Relaxed structures from a DFT study of a Si vacancy near the interface of SiO2 on Si0.75Ge0.25(001) strained to Si

They can include metastable forms and reference structures, such as a clean host or a free molecule. Learned potentials proposed many of the starting structures, and made any amorphous part.

A periodic cell (Ge20H6O69Si112, charge -2), relaxed in r2SCAN:
207
Lattice="10.8886 0 0 0 10.8886 0 0.5327 0.1803 30.2467" pbc="T T T"
O 2.867 8.217 0.139
O 8.374 2.737 0.242
Si 4.454 4.153 0.648
Si 1.71 7.128 0.614
Si 1.33 1.307 0.716
Si 3.98 9.337 0.651
Si 7.297 1.596 0.773
Si 7.513 7.407 0.788
Si 9.199 9.133 0.776
Si 9.481 3.796 0.873
Si 2.869 5.445 1.866
Si 2.873 0.063 1.98
Si 8.378 5.55 1.996
Si 0.158 8.233 1.985
Si 5.634 8.233 1.96
Si 5.74 2.808 2.062
Si 8.346 10.885 2.11
Si 0.09 2.615 2.196
Si 4.273 1.433 3.328
Si 1.56 4.085 3.325
Si 4.266 6.805 3.286
Si 7.062 4.175 3.424
Si 9.768 6.834 3.391
Si 1.538 9.575 3.367
Si 6.917 9.579 3.419
Si 9.667 1.3 3.557
Si 2.945 2.788 4.718
Si 2.94 8.202 4.682
Si 8.374 8.226 4.712
Ge 5.571 0.053 4.799
Si 8.371 2.788 4.813
Ge 0.206 5.433 4.773
Ge 5.603 5.48 4.776
Ge 0.199 10.845 4.87
Ge 1.611 1.423 6.177
Ge 6.989 1.437 6.205
Si 4.253 4.101 6.178
Si 9.731 4.093 6.208
Ge 1.601 6.859 6.154
Ge 7.037 6.888 6.159
Si 4.23 9.534 6.169
Si 9.676 9.505 6.216
Si 8.386 5.483 7.549
Si 5.644 8.241 7.544
Si 0.202 2.751 7.569
Si 5.609 2.788 7.58
Si 2.938 5.469 7.561
Si 0.186 8.187 7.559
Si 2.946 10.913 7.575
Si 8.364 10.913 7.57
Si 9.714 1.403 8.926
Si 1.587 4.08 8.915
Si 7.03 4.124 8.898
Si 9.732 6.835 8.934
Si 4.305 6.861 8.891
Si 1.562 9.552 8.899
Si 7.006 9.575 8.946
Si 4.299 1.401 8.951
Si 2.989 8.251 10.238
Si 2.936 2.745 10.31
Si 8.38 2.797 10.279
Ge 0.213 5.433 10.302
Ge 5.644 5.466 10.296
Si 8.384 8.218 10.285
Ge 11.046 10.875 10.31
Ge 5.677 0.079 10.385
Ge 1.687 6.833 11.62
Ge 1.578 1.37 11.72
Si 4.294 4.083 11.699
Si 9.705 4.104 11.717
Ge 7.023 6.869 11.721
Si 9.713 9.492 11.737
Si 4.23 9.614 11.716
Ge 7.133 1.472 11.828
Si 0.276 8.12 12.967
Si 5.614 8.28 13.037
Si 11.072 2.751 13.063
Si 3.027 5.481 13.063
Si 8.374 5.464 13.118
Si 5.612 2.808 13.155
Si 2.83 10.832 13.185
Si 8.488 10.845 13.237
Si 1.603 4.119 14.342
Si 9.791 6.846 14.373
Si 4.303 6.952 14.431
Si 4.213 1.409 14.466
Si 6.963 4.207 14.543
Si 1.276 9.56 14.483
Si 6.946 9.571 14.453
Si 9.781 1.447 14.554
Si 9.161 8.971 15.079
Si 2.737 8.187 15.686
Si 8.278 2.72 15.801
Si 2.95 2.868 15.817
Ge 11.094 5.418 15.763
O 10.723 0.933 15.851
Ge 5.79 5.82 15.936
Ge 5.514 10.901 15.887
O 2.001 2.051 16.929
Si 9.979 3.746 17.017
Si 0.388 1.842 17.105
Si 4.139 4.536 17.084
Si 1.778 6.564 17.104
Si 3.899 9.597 17.106
Si 7.208 1.086 17.178
Si 8.622 9.149 17.3
O 2.947 5.531 17.658
Ge 6.965 7.341 17.673
O 8.122 10.688 17.678
H 2.978 10.54 17.805
O 4.917 3.868 18.366
H 9.711 4.119 18.415
O 1.008 7.157 18.427
O 9.766 8.799 18.444
O 10.998 1.081 18.536
O 6.769 1.952 18.511
Si 5.22 8.552 18.687
Si 6.244 3.352 19.127
O 7.426 4.467 19.196
Si 10.533 7.57 19.176
O 9.534 6.292 19.312
Si 7.918 6.013 19.451
O 5.814 9.845 19.548
O 4.575 7.559 19.844
Si 10.841 1.192 20.134
O 0.66 2.562 20.637
O 5.775 3.059 20.641
O 10.983 8.104 20.647
O 9.281 1.188 20.653
O 0.636 10.757 20.812
Si 5.572 10.392 21.043
O 4.554 0.753 21.137
O 7.687 6.311 21.056
O 3.188 2.963 21.241
Si 4.473 7.666 21.449
Si 4.636 2.326 21.501
Si 10.891 9.447 21.531
O 1.504 4.947 21.568
O 6.99 10.912 21.607
Si 1.663 3.313 21.653
Si 8.559 0.288 21.804
O 2.945 7.282 21.817
O 9.323 9.75 21.841
O 4.91 9.171 21.902
O 5.422 6.625 22.246
Si 2.206 6.042 22.539
Si 6.932 6.094 22.46
O 6.939 4.528 22.899
O 0.764 9.189 22.937
O 5.111 2.538 23.04
O 1.285 2.769 23.134
O 8.713 1.022 23.239
O 3.335 5.209 23.349
O 1.169 6.659 23.614
O 7.588 6.95 23.676
H 1.73 3.145 23.899
Si 6.135 3.491 23.854
Si 0.584 8.087 24.105
O 9.916 7.865 24.402
Si 8.077 1.223 24.704
O 7.135 2.542 24.698
O 5.278 4.388 24.895
Si 3.852 5.134 24.867
Si 8.546 7.246 24.942
O 7.218 10.785 25.125
O 1.304 8.599 25.447
O 4.006 6.611 25.502
O 2.709 4.224 25.567
O 9.308 1.489 25.722
O 8.815 5.853 25.741
O 5.419 8.865 25.944
O 7.925 8.354 25.959
H 2.769 10.59 25.973
Si 6.875 9.574 26.159
O 0.752 2.7 26.406
Si 4.507 7.686 26.611
Si 2.089 9.443 26.585
Si 10.137 2.261 26.871
Si 2.024 3.584 26.874
O 9.355 3.646 27.221
Si 8.991 5.232 27.229
O 3.201 8.425 27.225
O 3.119 2.645 27.599
O 5.294 4.178 27.642
O 6.929 10.23 27.642
O 5.355 6.853 27.722
O 1.05 9.992 27.698
O 1.622 4.809 27.833
O 5.379 1.479 27.981
O 7.591 5.428 28.002
O 10.188 6.059 27.968
O 10.312 1.205 28.089
Si 4.579 2.853 28.266
Si 6.012 5.485 28.308
Si 6.177 0.275 28.737
Si 0.597 5.568 28.824
Si 11.041 10.804 28.779
O 9.968 9.784 29.435
O 1.418 6.771 29.522
O 5.141 10.226 29.548
H 7.765 7.341 29.598
O 7.256 0.984 29.699
O 4.46 3.161 29.849
O 10.954 4.488 29.883
O 5.784 5.411 29.913
O 1.057 0.408 30.013
H 2.398 2.483 30.032

A periodic cell (Ge20H6O69Si112, charge -1, net moment 1 μB), relaxed in r2SCAN:
207
Lattice="10.8886 0 0 0 10.8886 0 0.5327 0.1803 30.2467" pbc="T T T"
O 2.861 8.214 0.15
O 8.366 2.735 0.252
Si 4.445 4.152 0.636
Si 1.701 7.123 0.606
Si 3.975 9.337 0.645
Si 1.315 1.299 0.707
Si 7.288 1.59 0.766
Si 7.501 7.4 0.779
Si 9.191 9.128 0.768
Si 9.475 3.797 0.867
Si 2.861 5.443 1.861
Si 2.863 0.062 1.976
Si 8.367 5.549 1.994
Si 0.15 8.229 1.979
Si 5.627 8.229 1.959
Si 5.729 2.805 2.054
Si 8.339 10.882 2.106
Si 0.086 2.618 2.192
Si 4.264 1.432 3.324
Si 1.552 4.088 3.325
Si 4.257 6.801 3.282
Si 7.046 4.174 3.419
Si 9.76 6.832 3.388
Si 1.524 9.576 3.364
Si 6.906 9.58 3.419
Si 9.662 1.3 3.549
Si 2.937 2.789 4.718
Si 2.931 8.203 4.68
Si 8.367 8.226 4.716
Ge 5.565 0.059 4.796
Si 8.364 2.787 4.807
Ge 0.202 5.438 4.772
Ge 5.594 5.479 4.773
Ge 0.189 10.847 4.868
Ge 1.603 1.421 6.171
Ge 6.984 1.438 6.201
Si 4.247 4.102 6.177
Si 9.727 4.094 6.199
Ge 1.595 6.86 6.151
Ge 7.028 6.883 6.153
Si 4.226 9.536 6.161
Si 9.671 9.507 6.218
Si 8.384 5.484 7.543
Si 5.639 8.241 7.537
Si 0.199 2.751 7.562
Si 5.609 2.79 7.579
Si 2.932 5.473 7.561
Si 0.187 8.189 7.56
Si 2.941 10.916 7.57
Si 8.352 10.917 7.574
Si 4.289 1.408 8.946
Si 9.711 1.406 8.925
Si 1.577 4.084 8.912
Si 7.023 4.133 8.899
Si 9.726 6.839 8.929
Si 4.303 6.866 8.89
Si 1.562 9.556 8.903
Si 6.985 9.579 8.948
Si 2.992 8.256 10.247
Si 2.936 2.759 10.308
Si 8.383 2.809 10.278
Ge 0.201 5.434 10.296
Ge 5.643 5.476 10.297
Si 8.372 8.222 10.279
Ge 11.055 10.887 10.308
Ge 5.653 0.081 10.389
Ge 1.692 6.818 11.604
Ge 1.578 1.385 11.717
Si 4.298 4.092 11.7
Si 9.701 4.114 11.725
Ge 7.023 6.871 11.723
Si 9.708 9.505 11.714
Si 4.228 9.609 11.747
Ge 7.111 1.488 11.8
Si 0.248 8.09 12.931
Si 11.087 2.772 13.064
Si 3.035 5.494 13.069
Si 8.364 5.467 13.129
Si 5.649 8.293 13.061
Si 5.615 2.813 13.158
Si 2.813 10.858 13.201
Si 8.486 10.912 13.179
Si 1.623 4.125 14.35
Si 9.796 6.833 14.385
Si 4.306 6.973 14.437
Si 7.037 9.591 14.441
Si 4.232 1.405 14.48
Si 9.791 1.469 14.546
Si 1.253 9.502 14.451
Si 6.955 4.212 14.557
Si 9.237 8.96 15.15
Si 2.73 8.19 15.718
O 10.752 0.933 15.823
Si 8.283 2.726 15.811
Si 2.965 2.868 15.832
Ge 11.108 5.412 15.775
Ge 5.562 10.892 15.877
Ge 5.783 5.833 15.954
O 2.009 2.045 16.928
Si 9.991 3.739 17.026
Si 0.396 1.829 17.105
Si 4.142 4.538 17.107
Si 1.775 6.559 17.132
Si 3.926 9.613 17.097
Si 7.225 1.085 17.194
Si 8.63 9.14 17.354
O 2.945 5.528 17.676
Ge 6.966 7.335 17.7
O 8.136 10.687 17.695
H 3.027 10.59 17.775
O 4.928 3.869 18.377
H 9.726 4.113 18.423
O 1.004 7.161 18.444
O 11.001 1.06 18.525
O 6.771 1.95 18.515
O 9.76 8.796 18.504
Si 5.217 8.555 18.697
Si 6.25 3.347 19.144
O 7.436 4.458 19.201
Si 10.536 7.559 19.218
O 9.541 6.276 19.325
Si 7.927 6 19.473
O 5.808 9.85 19.547
O 4.554 7.564 19.837
Si 10.848 1.175 20.131
O 9.288 1.174 20.647
O 0.671 2.549 20.617
O 5.78 3.051 20.651
O 10.991 8.084 20.684
O 0.644 10.739 20.807
O 4.556 0.748 21.144
O 7.69 6.305 21.067
Si 5.573 10.388 21.05
O 3.191 2.961 21.237
Si 4.461 7.661 21.448
Si 4.633 2.321 21.511
Si 1.662 3.304 21.645
O 1.499 4.939 21.564
Si 10.9 9.441 21.554
O 6.997 10.9 21.602
Si 8.564 0.284 21.808
O 2.934 7.276 21.813
O 4.909 9.162 21.899
O 9.332 9.748 21.855
O 5.413 6.613 22.228
Si 2.199 6.034 22.537
Si 6.92 6.088 22.468
O 6.93 4.522 22.903
O 5.105 2.533 23.049
O 0.772 9.191 22.96
O 1.275 2.752 23.119
O 8.707 1.03 23.236
O 3.332 5.203 23.344
O 1.166 6.651 23.615
O 7.562 6.949 23.685
H 1.708 3.128 23.891
Si 6.129 3.487 23.863
Si 0.576 8.074 24.114
O 9.902 7.848 24.381
Si 8.072 1.222 24.703
O 7.13 2.541 24.707
O 5.27 4.386 24.9
Si 3.844 5.132 24.864
Si 8.536 7.241 24.941
O 7.215 10.781 25.12
O 3.997 6.61 25.497
O 1.274 8.572 25.473
O 2.699 4.225 25.563
O 9.303 1.481 25.724
O 8.804 5.847 25.74
O 5.418 8.86 25.938
O 7.928 8.353 25.961
H 2.741 10.576 25.955
Si 6.872 9.57 26.152
O 0.744 2.697 26.405
Si 4.502 7.685 26.605
Si 2.076 9.431 26.586
Si 10.13 2.258 26.869
Si 2.017 3.581 26.868
O 9.348 3.64 27.225
Si 8.982 5.227 27.226
O 3.199 8.426 27.225
O 3.112 2.641 27.594
O 5.289 4.175 27.643
O 6.923 10.226 27.638
O 5.348 6.851 27.719
O 1.052 9.988 27.713
O 1.619 4.802 27.836
O 5.373 1.478 27.983
O 7.586 5.426 28.007
O 10.181 6.055 27.965
O 10.307 1.203 28.093
Si 4.57 2.851 28.26
Si 6.006 5.484 28.302
Si 6.172 0.271 28.728
Si 0.591 5.566 28.815
Si 11.028 10.798 28.777
O 9.949 9.775 29.43
O 1.409 6.77 29.518
O 5.137 10.224 29.549
H 7.757 7.341 29.589
O 7.251 0.976 29.697
O 4.445 3.16 29.846
O 10.949 4.492 29.885
O 5.776 5.412 29.911
O 1.023 0.393 30.036
H 2.383 2.462 30.01

A periodic cell (Ge20H6O69Si112, charge -2), relaxed in r2SCAN:
207
Lattice="10.8886 0 0 0 10.8886 0 0.5327 0.1803 30.2467" pbc="T T T"
O 2.834 8.21 0.129
O 8.338 2.723 0.242
Si 4.439 4.127 0.649
Si 1.675 7.121 0.596
Si 3.955 9.333 0.615
Si 1.307 1.301 0.701
Si 9.175 9.124 0.748
Si 7.266 1.58 0.773
Si 9.451 3.79 0.845
Si 7.484 7.395 0.756
Si 2.833 5.424 1.835
Si 5.603 8.217 1.929
Si 2.845 0.051 1.961
Si 8.342 5.538 1.972
Si 0.124 8.22 1.971
Si 5.709 2.784 2.068
Si 8.313 10.863 2.096
Si 0.058 2.607 2.173
Si 4.236 1.41 3.322
Si 1.523 4.073 3.306
Si 4.227 6.785 3.25
Si 1.497 9.567 3.347
Si 7.026 4.164 3.408
Si 9.729 6.815 3.374
Si 6.875 9.558 3.404
Si 9.632 1.283 3.526
Si 2.898 2.767 4.703
Ge 5.554 5.459 4.746
Si 2.896 8.177 4.651
Si 8.325 8.195 4.704
Ge 5.531 0.029 4.785
Si 8.334 2.762 4.786
Ge 0.168 5.414 4.754
Ge 0.148 10.827 4.847
Ge 1.549 1.403 6.148
Ge 1.565 6.834 6.128
Ge 6.977 6.85 6.139
Si 4.181 9.503 6.137
Ge 6.953 1.412 6.178
Si 4.213 4.08 6.155
Si 9.691 4.063 6.177
Si 9.638 9.474 6.196
Si 2.897 5.447 7.543
Si 8.335 5.437 7.515
Si 0.146 8.147 7.539
Si 5.576 8.201 7.522
Si 2.869 10.874 7.527
Si 8.311 10.88 7.545
Si 0.153 2.727 7.553
Si 5.571 2.761 7.552
Si 4.21 1.375 8.871
Si 9.665 1.361 8.9
Si 1.531 4.073 8.894
Si 6.98 4.095 8.891
Si 4.246 6.833 8.9
Si 9.677 6.787 8.893
Si 1.516 9.509 8.891
Si 6.936 9.534 8.908
Si 8.313 8.153 10.234
Si 2.897 2.731 10.259
Si 8.335 2.75 10.264
Ge 11.031 5.399 10.29
Ge 5.62 5.461 10.293
Si 2.913 8.203 10.275
Ge 10.995 10.828 10.284
Ge 5.539 10.908 10.288
Ge 1.543 1.336 11.645
Ge 6.945 1.419 11.678
Si 4.25 4.071 11.655
Si 9.66 4.054 11.709
Ge 1.548 6.825 11.659
Ge 7.019 6.827 11.745
Si 9.616 9.448 11.67
Si 4.23 9.533 11.734
Si 11.044 2.672 13.012
Si 2.961 5.455 13.021
Si 10.926 8.038 13.035
Si 8.217 10.804 12.991
Si 5.585 2.8 13.107
Si 8.427 5.468 13.143
Si 5.694 8.289 13.108
Si 2.829 10.856 13.114
Si 9.622 1.248 14.251
Si 1.561 4.064 14.29
Si 4.199 1.406 14.423
Si 4.312 6.899 14.36
Si 1.358 9.43 14.355
Si 6.996 4.156 14.486
Si 9.541 6.943 14.611
Si 7.084 9.503 14.614
Si 10.527 10.432 15.623
Si 8.31 2.576 15.665
Ge 11.042 5.363 15.672
Si 2.779 8.111 15.676
Si 2.991 2.909 15.751
Ge 5.495 10.895 15.813
Ge 5.839 5.811 15.87
Si 8.717 9.221 16.751
O 0.338 0.313 16.907
Si 10.047 3.549 16.856
O 2.177 2.174 17
Si 4.191 4.542 16.988
Si 1.763 6.466 17.022
Si 7.202 1.051 17.104
Si 3.92 9.582 17.065
Si 0.638 1.82 17.401
Ge 7.074 7.391 17.475
O 8.13 10.646 17.509
O 2.974 5.491 17.581
H 2.96 10.485 17.759
O 9.751 8.679 18.016
O 4.935 3.804 18.244
H 9.629 3.952 18.214
O 1.03 7.11 18.329
O 6.818 1.929 18.452
Si 5.323 8.562 18.604
Si 10.49 7.576 18.924
O 0.493 1.727 19.01
Si 6.26 3.333 19.036
O 7.421 4.468 19.075
O 9.549 6.258 19.145
Si 7.934 6.014 19.309
O 5.858 9.872 19.489
O 4.696 7.548 19.768
O 10.879 8.19 20.386
Si 10.87 1.34 20.459
O 5.751 3.09 20.55
O 9.249 1.21 20.685
O 7.736 6.29 20.936
O 0.592 10.776 20.871
Si 5.56 10.42 20.973
O 4.546 0.785 21.059
O 3.158 2.96 21.26
Si 4.637 2.353 21.444
O 0.499 2.534 21.398
Si 4.536 7.67 21.368
Si 10.808 9.408 21.417
O 6.946 10.953 21.61
O 3.02 7.229 21.748
O 9.24 9.695 21.75
Si 8.524 0.257 21.787
O 1.526 4.927 21.821
O 4.879 9.199 21.815
Si 1.758 3.312 22.005
O 5.523 6.697 22.203
Si 7.022 6.119 22.365
Si 2.331 6.068 22.628
O 6.984 4.563 22.847
O 0.682 9.055 22.799
O 5.163 2.574 22.973
O 8.765 0.908 23.251
O 3.508 5.256 23.393
O 1.753 2.808 23.539
O 7.746 6.966 23.561
Si 6.203 3.504 23.791
O 1.391 6.732 23.763
Si 0.655 8.128 24.106
H 2.256 3.284 24.205
O 10.036 7.802 24.536
O 7.215 2.544 24.608
Si 8.119 1.208 24.686
O 5.389 4.355 24.913
Si 3.988 5.142 24.915
Si 8.591 7.235 24.908
O 7.22 10.814 25.156
O 1.39 8.865 25.332
O 2.82 4.262 25.627
O 4.135 6.608 25.553
O 9.35 1.487 25.705
O 8.747 5.83 25.722
O 7.921 8.353 25.89
O 5.423 8.903 26.005
Si 6.897 9.581 26.16
H 2.902 10.699 26.165
O 0.769 2.75 26.425
Si 2.141 9.524 26.599
Si 4.533 7.71 26.665
Si 10.156 2.275 26.855
Si 2.056 3.607 26.89
O 9.335 3.637 27.208
Si 8.967 5.221 27.204
O 3.176 8.408 27.214
O 3.123 2.637 27.617
O 5.275 4.203 27.659
O 1.046 9.988 27.702
O 6.972 10.216 27.658
O 5.362 6.891 27.808
O 1.651 4.829 27.854
O 10.183 6.051 27.915
O 5.403 1.483 27.953
O 7.588 5.422 28.019
O 10.324 1.219 28.08
Si 4.591 2.848 28.259
Si 6.013 5.496 28.337
Si 6.175 0.263 28.716
Si 0.574 5.571 28.799
Si 11.028 10.806 28.765
O 9.943 9.788 29.415
O 1.36 6.785 29.517
O 5.108 10.221 29.508
H 7.746 7.342 29.564
O 7.227 0.964 29.71
O 4.476 3.126 29.848
O 10.911 4.486 29.849
O 5.795 5.388 29.943
O 1.03 0.394 30.019
H 2.383 2.473 30.017

A periodic cell (Ge20H6O69Si112, charge -1, net moment 1 μB), relaxed in r2SCAN:
207
Lattice="10.8886 0 0 0 10.8886 0 0.5327 0.1803 30.2467" pbc="T T T"
O 2.829 8.238 0.146
O 8.34 2.749 0.253
Si 1.671 7.147 0.603
Si 3.951 9.361 0.625
Si 1.298 1.33 0.72
Si 4.432 4.149 0.658
Si 9.163 9.144 0.75
Si 7.267 1.607 0.782
Si 9.451 3.819 0.849
Si 7.472 7.418 0.76
Si 2.828 5.452 1.842
Si 5.596 8.242 1.935
Si 2.84 0.078 1.969
Si 8.332 5.564 1.973
Si 0.114 8.244 1.973
Si 5.703 2.806 2.074
Si 8.311 10.886 2.1
Si 0.058 2.647 2.186
Si 4.23 1.435 3.327
Si 1.518 4.109 3.316
Si 4.22 6.812 3.255
Si 1.487 9.592 3.348
Si 7.018 4.19 3.41
Si 9.718 6.841 3.374
Si 6.867 9.586 3.404
Si 9.629 1.311 3.526
Si 2.89 2.793 4.705
Ge 5.546 5.484 4.748
Si 2.885 8.203 4.651
Si 8.313 8.22 4.702
Ge 5.522 0.053 4.785
Si 8.325 2.786 4.785
Ge 0.155 5.444 4.756
Ge 0.138 10.852 4.848
Ge 1.538 1.429 6.145
Ge 1.55 6.863 6.126
Ge 6.966 6.877 6.139
Si 4.17 9.53 6.134
Ge 6.941 1.437 6.175
Si 4.202 4.107 6.154
Si 9.68 4.09 6.174
Si 9.621 9.5 6.191
Si 0.142 2.754 7.548
Si 5.556 2.783 7.547
Si 2.878 5.471 7.537
Si 8.321 5.461 7.51
Si 5.561 8.226 7.519
Si 11.015 8.173 7.532
Si 2.858 10.902 7.521
Si 8.296 10.905 7.543
Si 4.194 1.402 8.87
Si 9.653 1.389 8.891
Si 1.521 4.094 8.893
Si 6.964 4.115 8.879
Si 9.666 6.806 8.888
Si 4.224 6.856 8.888
Si 1.495 9.539 8.873
Si 6.919 9.56 8.905
Si 8.3 8.174 10.221
Si 2.882 2.755 10.267
Si 8.317 2.77 10.253
Ge 11.017 5.415 10.29
Ge 5.588 5.468 10.27
Si 2.878 8.226 10.251
Ge 5.518 10.935 10.286
Ge 10.996 10.871 10.272
Si 9.611 9.488 11.632
Ge 1.526 1.374 11.665
Ge 6.922 1.451 11.672
Si 4.232 4.094 11.664
Si 9.651 4.057 11.703
Ge 1.543 6.833 11.651
Ge 6.978 6.843 11.7
Si 4.17 9.568 11.703
Si 2.947 5.475 13.04
Si 10.937 8.098 12.994
Si 5.62 8.294 13.029
Si 8.208 10.824 12.956
Si 11.021 2.69 13.053
Si 5.568 2.822 13.12
Si 8.36 5.455 13.093
Si 2.81 10.889 13.135
Si 9.585 1.24 14.272
Si 1.545 4.098 14.325
Si 4.307 6.924 14.368
Si 1.345 9.444 14.373
Si 4.217 1.409 14.452
Si 6.979 4.175 14.507
Si 9.556 6.912 14.477
Si 7.067 9.443 14.468
Si 8.319 2.609 15.684
Ge 11.026 5.428 15.741
Si 2.788 8.148 15.687
Si 10.536 10.457 15.662
Si 3.022 2.955 15.795
Ge 5.581 10.869 15.814
Ge 5.878 5.882 15.889
O 0.422 0.383 16.864
Si 10.049 3.581 16.892
Si 4.22 4.618 17.02
Si 7.228 1.108 17.145
O 2.213 2.267 17.072
Si 1.776 6.54 17.069
Si 8.871 9.32 17.093
Si 3.963 9.603 17.061
Si 0.675 1.874 17.433
Ge 7.156 7.465 17.52
O 2.978 5.542 17.594
O 8.189 10.748 17.639
H 3.042 10.55 17.747
H 9.614 3.965 18.249
O 4.951 3.897 18.287
O 1.083 7.186 18.397
O 9.85 8.822 18.35
O 6.804 2.006 18.457
Si 5.362 8.609 18.62
O 0.488 1.709 19.023
Si 6.274 3.409 19.071
O 7.444 4.541 19.092
Si 10.593 7.603 19.122
O 9.62 6.299 19.22
Si 7.998 6.065 19.364
O 5.87 9.928 19.488
O 4.756 7.567 19.761
Si 10.903 1.338 20.493
O 5.782 3.15 20.581
O 11.016 8.133 20.598
O 9.285 1.203 20.717
O 0.643 10.778 20.901
O 7.771 6.343 20.974
Si 5.587 10.451 20.991
O 4.6 0.832 21.079
O 3.191 2.993 21.274
O 0.541 2.55 21.399
Si 4.558 7.69 21.365
Si 4.671 2.399 21.475
Si 10.885 9.436 21.536
O 6.99 10.929 21.624
O 3.042 7.241 21.718
Si 8.562 0.255 21.826
O 1.547 4.95 21.831
O 4.883 9.225 21.801
O 9.301 9.702 21.801
Si 1.788 3.337 22.022
O 5.543 6.725 22.204
Si 7.04 6.158 22.401
Si 2.353 6.098 22.629
O 7.011 4.601 22.87
O 0.74 9.176 22.943
O 5.195 2.613 23
O 8.778 0.93 23.278
O 3.531 5.299 23.405
O 1.781 2.828 23.55
O 7.74 7.014 23.596
Si 6.23 3.546 23.824
O 1.417 6.778 23.752
H 2.266 3.306 24.228
Si 0.681 8.149 24.179
O 10.052 7.793 24.535
O 7.242 2.584 24.634
Si 8.131 1.236 24.714
O 5.407 4.402 24.932
Si 3.996 5.177 24.934
Si 8.602 7.263 24.939
O 7.221 10.848 25.174
O 1.384 8.802 25.462
O 2.828 4.285 25.63
O 4.125 6.638 25.586
O 9.364 1.499 25.73
O 8.733 5.854 25.746
O 7.962 8.4 25.915
O 5.452 8.911 26.006
Si 6.914 9.609 26.178
H 2.898 10.7 26.163
O 0.781 2.772 26.429
Si 4.562 7.733 26.692
Si 2.168 9.533 26.667
Si 10.173 2.295 26.873
Si 2.065 3.631 26.895
O 9.351 3.656 27.22
Si 8.975 5.237 27.223
O 3.233 8.449 27.282
O 3.131 2.659 27.62
O 5.286 4.223 27.676
O 6.974 10.239 27.676
O 5.403 6.91 27.82
O 1.098 10.025 27.78
O 1.661 4.85 27.863
O 10.195 6.075 27.919
O 5.407 1.507 27.967
O 10.348 1.245 28.102
O 7.608 5.423 28.059
Si 4.594 2.871 28.271
Si 6.03 5.51 28.357
Si 6.176 0.288 28.729
Si 0.583 5.594 28.804
Si 11.029 10.83 28.803
O 9.929 9.803 29.417
O 1.366 6.811 29.522
O 5.109 10.249 29.524
H 7.73 7.368 29.569
O 7.229 0.989 29.723
O 4.462 3.15 29.86
O 10.916 4.515 29.859
H 2.364 2.468 29.995
O 5.795 5.408 29.963
O 0.973 0.411 30.1
